* ScSiTe3 [R-3]: DFT-r2SCAN volume 32.1 Å³ per atom
* CrNi2Ga2 [P2/m]: DFT-r2SCAN maximum atomic magnetic moment μ_max 2.66 μB, μ_0M_s 0.01 T, absolute value of the spin polarization at EF 0.00 %
* Li4Fe4GeAs3 [P4mm]: DFT-r2SCAN mass density 4.93 g/cm3, decomposition energy ΔEd (compound minus competing phases) 49 meV atom⁻¹, cohesive energy Ec 3.53 eV atom⁻¹, D(EF) 0.25 per eV per atom
* TiMo6Se8 [P-1]: DFT-r2SCAN formation energy from the elements -0.73 eV atom⁻¹
* Rb2Se2O7 [P1], (01-1) surface: DFT-r2SCAN specific surface energy 0.17 J m⁻²
* HfInBiSe [Cmm2]: r²SCAN+rVV10 formation energy from the elements -0.66 eV atom⁻¹
* Ge2C [C2/m]: DFT-r2SCAN volume 18.8 Å³ per atom
* hexagonal SrMnO3 [P6_3/mmc]: r²SCANh magnetic moment per atom 0.00 μB per atom
* NaTaWN4 [Pnma]: r²SCAN+rVV10 mass density 8.29 g/cm3, decomposition energy ΔEd (compound minus competing phases) 5 meV atom⁻¹, cohesive energy Ec 6.18 eV atom⁻¹
* Ge2VS7 [C2/m]: r²SCAN+rVV10 volume 21.3 Å³ per atom
* rock salt ScAs, (100)-oriented surface: r²SCAN+rVV10 specific surface energy 0.92 J m⁻²
* ZrTa2Ge3 [P2_1/c]: DFT-r2SCAN formation energy from the elements -0.50 eV atom⁻¹
* Cu2Zn2O3 [C2]: DFT-r2SCAN mass density 6.08 g/cm3, decomposition energy ΔEd (compound minus competing phases) 46 meV atom⁻¹, cohesive energy Ec 3.86 eV atom⁻¹, D(EF) 0.02 per eV per atom
* LiCaSb [Pnma]: DFT-HSE06 computed smallest valence-to-conduction band separation at the same k-point 1.16 eV
* CsPtAg [P4_2/mmc]: DFT-HSE06 computed electronic band gap 0.00 eV
* Sr2ZrSe4 [P-62m]: DFT-r2SCAN volume 27.6 Å³ per atom